First-principles data

CaAlAsO (space group P63mc), (11-20) surface, 9.7 Å film by r2SCAN meta-GGA => surface energy 0.89 J/m²
Zr3MoAl2N2 (space group P3m1, no. 156), (11-20) slab, 7.9 Å film by r2SCAN meta-GGA => density of states within about 0.2 eV of the Fermi level 0.522 states/eV per atom
Zn4Ga (space group C2/m) by HSE06 hybrid DFT => volume 15.8 Å³ per atom
CdZn4Se2Te3 (space group R3m, no. 160) by GGA-PBEsol (remark: without LO-TO splitting) => highest zone-center phonon 223 cm⁻¹
hexagonal W2N3 by r2SCAN+rVV10 => density of states within about 0.4 eV of the Fermi level 0.351 states/eV per atom
Sc5S2 (space group C2/c, no. 15), (001) slab, 6.2 Å film by MACE-MPA-0 (machine-learned potential) => surface energy 1.08 J/m²
Ag3In (space group Pmmn, no. 59), (100) slab, 9.4 Å film by r2SCAN+rVV10 => density of states within about 0.2 eV of the Fermi level 0.356 states/eV per atom
Cs2AuP (space group Cmcm, no. 63) by HSE06 hybrid DFT => density 5.745 g/cm³, mean distance to the nearest neighbour 3.027 Å, lattice constant a 10.97 Å, lattice constant b 7.699 Å, lattice constant c 6.759 Å, mean distance from P to its 2 nearest neighbours 2.401 Å
HoFe3BC (space group P63/mmc, no. 194) by r2SCAN meta-GGA => formation energy -0.04 eV per atom
BeP2 (space group P21/c, no. 14), neutral Cu_{i} defect, 24-atom cell, Be-rich by r2SCAN+D3(BJ)-ATM => formation energy 1.76 eV
Na2Li2NpO5 (space group Cm, no. 8), Ag_{Na} defect (site 1 of 2), 1 in 8 by DD-RSH-CAM => computed gap between filled and empty levels 4.897 eV, net spin moment of the cell 4 μB, largest spin moment on one atom 1.510 μB
Cu2HfSe3 (space group P21/m, no. 11), neutral V_{Cu} defect (9-fold site), 24-atom cell, from the pure elements by rVV10 => formation energy -0.10 eV
WMoS3Se (space group Pmn21, no. 31), isolated sheet, 2 layers by HSE06+D3 (remark: doubtful) => ionization energy 6.14 eV
Sc4RuCo3 (space group P4/mmm), Ta substituting for Sc (next to 8 Co), 1 in 16 by GGA-PBEsol (remark: doubtful) => net spin moment of the cell 0.914 μB
NbCr2Pd9 (space group P4/mmm, no. 123) by r2SCAN+rVV10 => density of states within about 0.4 eV of the Fermi level 0.798 states/eV per atom, spin polarisation near the Fermi level 46.04 %, largest spin moment on one atom 3.477 μB
PuI3 (space group Cmcm, no. 63), isolated sheet, 2 layers by LDA+U => ionization energy 6.03 eV
Ti5TaSb2 (space group P-4m2, no. 115) by GGA-PBEsol => density of states within about 0.4 eV of the Fermi level 1.362 states/eV per atom
SrLa3Zn2 (space group P4/mmm, no. 123) by r2SCAN meta-GGA => density of states within about 0.4 eV of the Fermi level 1.088 states/eV per atom
BaAuSb (space group P63/mmc, no. 194), Rb_{Ba} defect, 1 in 8 by BEEF-vdW => computed gap between filled and empty levels 0.000 eV
Ta4Nb4Mo (space group I4/mmm, no. 139) by r2SCAN meta-GGA => formation energy -0.05 eV per atom
NbV6Mo2, (001) film, about 9 Å thick (on the ordered crystal's own axes) by HSE06 hybrid DFT => computed band gap 0.00 eV
Pt4Ag (space group C2/m), (001) surface, 17.9 Å film by EAM (force field) => surface energy 2.85 J/m²
Zr2ScIr6Co3 (space group C2/m, no. 12) by BEEF-vdW => density of states within about 0.4 eV of the Fermi level 1.149 states/eV per atom, spin polarisation near the Fermi level -14.07 %, largest spin moment on one atom 0.486 μB
Pd4Ag2Hg (space group Immm, no. 71) by GGA-PBEsol => longitudinal speed of sound in a polycrystal 4.195 km/s, transverse speed of sound in a polycrystal 1.934 km/s, elastic Debye temperature 258.6 K